Q: What does the Wannier-Mott model (on r2SCAN's masses and permittivity) give for Cs2TiS3 in Cmcm?
A: The binding energy of the exciton by the Wannier-Mott model is 0.360 eV and the radius of the exciton by the Wannier-Mott model is 4.3 Å.

Q: What does the Wannier-Mott model (on r2SCAN's masses and permittivity) give for NOI in Pnma?
A: The binding energy of the exciton by the Wannier-Mott model is 0.199 eV and the radius of the exciton by the Wannier-Mott model is 5.5 Å.

Task: estimate the the Wannier-Mott model (on r2SCAN's masses and permittivity) result for SrB2O3F2 in P31m.
Answer: binding energy of the exciton by the Wannier-Mott model 0.803 eV and radius of the exciton by the Wannier-Mott model 3.4 Å